KSi in P3m1 / r²SCAN+D4 / electronic density of states near the Fermi level (within about 0.2 eV): 0.309 states/eV per atom / Fermi-surface average of vF: 3.475 10⁵ m/s
Mg2HgSeTe2 in Cm / HSE06 / lowest q = 0 optical phonon frequency ν_opt (minus sign if imaginary): 36.05 cm-1
Mg5HgO6 in C2/m / HSE06 / lowest q = 0 optical phonon frequency ν_opt (minus sign if imaginary): 110.7 cm-1
KRbCaZn2Se4 in Cm / HSE06 / theoretical bandgap energy: 2.78 eV
RhSc3S6 in R-3 / WC / direction-averaged hole mass mh (harmonic mean): 0.375 mₑ
MgTe in R-3m, -0.5% biaxial strain in the (0001) plane / MACE-MPA-0+D3(BJ) (machine-learned potential) (remark: without LO-TO splitting) / highest Γ-point phonon frequency: 261 cm-1
CdI2-type HfSe2, -1% uniaxial strain along [0001] / r²SCAN+D3(BJ) (remark: without LO-TO splitting) / highest Γ-point phonon frequency: 223 cm-1
Al4N2PAs in P3m1, on the lattice of Ga4N2PAs / WC / electronic density of states near the Fermi level (within about 0.2 eV): 0.064 states/eV per atom
Mo2ZrN in Cmmm, on the lattice of Hf2ZrN / LAK / electronic density of states near the Fermi level (within about 0.2 eV): 0.927 states/eV per atom / Fermi-surface average of vF: 2.900 10⁵ m/s
CaYAgSSe2 in Cmcm / r2SCAN / direction-averaged hole mass mh (harmonic mean): 0.644 mₑ
A15 Mo3Sn in Pm-3n / MACE-MPA-0 (machine-learned potential) / E_form: 0.04 eV per atom
BaPdCuGa in R3m / r2SCAN (remark: doubtful: two programs disagree under PBEsol) / lattice constant c: 16.85 angstrom
IrSiGe in Pmn21 / r2SCAN / E_form: -0.33 eV per atom
Hf2SnS2Se4 in P3m1, +1% uniaxial strain along [11-20] / r²SCAN+D3(BJ) / average volume per atom: 24.7 Å³/atom
ordered SrZnGe0.5Sn0.5 in P-6m2 / PBEsol (remark: without LO-TO splitting) / highest Γ-point phonon frequency: 217 cm-1
BaCu2GeSe4 in I222 / PBE0 / average volume per atom: 26.3 Å³/atom
PtAu5 in Cmmm / HSE06 / lowest q = 0 optical phonon frequency ν_opt (minus sign if imaginary): 67.47 cm-1
AgGaS2 in Cc / r2SCAN (remark: doubtful: two programs disagree under PBEsol) / theoretical minimum direct band gap: 1.539 eV [experiment: AgGaS2 (I-42d): band gap 2.73 eV]
AcLu3O6 in Cm / PBEsol / shear sound speed (polycrystalline): 2.214 km/s / elastic Debye temperature θD: 307.7 K
Na2KPO4 in I-42m / PBEsol (remark: doubtful) / direction-averaged hole mass mh (harmonic mean): 4.288 mₑ
Mg2Ga in P-62m / optB88-vdW / electronic density of states near the Fermi level (within about 0.2 eV): 0.310 states/eV per atom
V2PdGa in P4/mmm / r2SCAN / theoretical bandgap energy: 0.00 eV
ordered GdCoSi1.5Ge1.5 in C2 / PBEsol / bulk elastic modulus: 120 GPa
CuAuCdGeS3Te in P1 / HSEsol / theoretical minimum direct band gap: 0.853 eV